Computed values

[r2SCAN+SOC] ordered Mg0.25Hg0.25Zn0.5S [I-42m], positive charge carriers (holes): thermopower S with 1e+18 carriers/cm³ at 900 K = 766 μV/K, thermopower S with 1e+19 carriers/cm³ at 900 K = 568 μV/K, thermopower S with 1e+20 carriers/cm³ at 900 K = 372 μV/K, thermopower S with 1e+21 carriers/cm³ at 900 K = 187 μV/K
[r2SCAN+U] CaNiRuO6 [C2], at 300 K: lattice thermal conductivity along the a axis within a single 100 nm grain = 4.9 W/m·K, b-axis lattice thermal conductivity of a single 100 nm grain = 4.3 W/m·K, c-axis lattice thermal conductivity of a single 100 nm grain = 2.3 W/m·K